Simulation summary

Within r²SCAN, Pd5Cu2Au (I4/mmm) is found to have a volume of 14.4 Å³ per atom.
BaAu2GeS4 (C2221) was studied in HSE06, where its calculated least direct gap equals 2.00 eV, its calculated band gap with spin-orbit coupling equals 1.66 eV and its calculated least direct gap with spin-orbit coupling equals 1.92 eV.
Within HSE06, Na2FeSe2 (Ibam, orthorhombic) is found to have a calculated band gap of 2.08 eV.
Within r²SCAN, YScIr2 (Cmmm, orthorhombic) is found to have a mean Bader basin volume (Y) of 12.8 Å³, a mean Bader basin volume (Sc) of 10.1 Å³ and a mean Bader basin volume (Ir) of 25.1 Å³.
Within r2SCAN shifted to the HSE06 gap, K2Be(C2O4)2 (Pnma, orthorhombic) is found to have a refractive index at 589 nm (along a) of 1.60, a refractive index at 589 nm (along b) of 1.48 and a refractive index at 589 nm (along c) of 1.63.
Within HSE06, Ba2Cu2Te4O11Br2 (P-1, triclinic) is found to have a sizes of the largest moments within atomic spheres (Cu) of 0.75 μB.
Na3Cd2SbO6 (C2/m, monoclinic) was studied in r²SCAN, where its bulk modulus equals 93 GPa.
Within r²SCAN, SrCa4Mg (Pmma, orthorhombic) is found to have a formation energy of 0.01 eV per atom.
MnCoSi (P-62m, hexagonal) was studied in r²SCAN, where its states at the Fermi level per eV per atom of its element (Mn 3d) equals 0.36, its states at the Fermi level per eV per atom of its element (Co 3d) equals 0.94 and its states at the Fermi level per eV per atom of its element (Si 3p) equals 0.14.
Within r²SCAN, K3CoH6 (Pnma, orthorhombic) is found to have a field gradient Vzz (Co) of 1.30 ×10²¹ V/m², a field gradient's asymmetry (Co) of 0.71, a quadrupole coupling size (Co) of 13.2 MHz and a highest NQR line (Co) of 2.67 MHz.
Within r²SCAN, NaThON (R-3m, rhombohedral) is found to have a distance to the next valence band of 1.32 eV.
Within r²SCAN, Sr2CaZn3 (P4/mmm, tetragonal) is found to have an interband ε2 (0.5 eV) of 72, an interband ε2 (0.75 eV) of 35, an interband ε2 (1 eV) of 15, an interband ε2 (1.25 eV) of 8.7, an interband ε2 (1.5 eV) of 7.1 and an interband ε2 (2 eV) of 11.